First-principles data

HSE06 run on Hg5SSeTe3 (space group Cm), Bi substituting for Te (site 3 of 3), 1 in 9 finished: computed ε(lowest unoccupied) − ε(highest occupied) = 0.000 eV